With r²SCAN, we obtain for V_Si near the SiO2/4H-SiC(1-100) interface (4H-SiC region, 2.1 Å from interface no. 2, 4 C in the site's first coordination shell) (remark: one site in one model; the defect moves or rebonds away from this site; includes a wider rearrangement of the stack; the same calculation in HSE06 missed its lab check) a U_eff (q = +1) of 1.38 eV, a U_eff (q = 0) of 0.08 eV and a U_eff (q = -1) of 0.04 eV.